Calculated properties

Calculations on a carbon interstitial complexed with a lanthanum vacancy (Cᵢ–V_{La}) in Al₂La (Fd3̄m) with r²SCAN + defect scattering theory (remark: not checked against measurements; a host atom left its site as it relaxed) yield a specific residual resistivity (dilute limit) of 67.4 μΩ cm per at.%.
With r²SCAN + defect scattering theory, we obtain for interstitial C next to a vacancy of V in Al3V (I4/mmm) (D022 structure) (remark: not checked against measurements; only the initial slope, as a whole at.% may add far less; may not be converged with the cell's size; probably only metastable against splitting into two defects) a Tr(Δρ0)/(3c) (c → 0) of 767 μΩ cm per at.%, a Δρ0,a/c in the dilute limit of 926 μΩ cm per at.% and a Δρ0,c per at.% in the dilute limit of 450 μΩ cm per at.%.
With r²SCAN + defect scattering theory, we obtain for interstitial O next to a vacancy of Al in Ni2Al3 (P-3m1) (vacancy on the 2d Al site) (remark: not checked against measurements; only metastable, as the same atoms are lower as a pair) a Tr(Δρ0)/(3c) (c → 0) of 31.0 μΩ cm per at.%, a Δρ0,a/c in the dilute limit of 23.9 μΩ cm per at.% and a Δρ0,c per at.% in the dilute limit of 45.1 μΩ cm per at.%.
With LAK + defect scattering theory, we obtain for interstitial N next to a vacancy of Al in Zr4Al3 (P6/mmm) (remark: not checked against measurements) a Tr(Δρ0)/(3c) (c → 0) of 49.2 μΩ cm per at.%.
Calculations on off-center Cl on Pt's site in platinum silicide (PtSi) (Pnma) with RPBE + defect scattering theory (remark: not checked against measurements; the crystal distorts easily, so it may depend on the cell; another form may be the real one) yield a Tr(Δρ0)/(3c) (c → 0) of 63.1 μΩ cm per at.%.
With RPBE + defect scattering theory, we obtain for P on Si's site near Si on Nb's site in niobium disilicide (NbSi₂) (P6₂22) (remark: not checked against measurements; less reliable, as a host atom has left its site; another form has nearly the same energy) a Tr(Δρ0)/(3c) (c → 0) of 65.3 μΩ cm per at.%.
Calculations on Ar on Al's site near Al on Cu's site in copper dialuminide (CuAl₂) (I4/mcm) with PBEsol + defect scattering theory (remark: not checked against measurements) yield a Tr(Δρ0)/(3c) (c → 0) of 12.3 μΩ cm per at.%.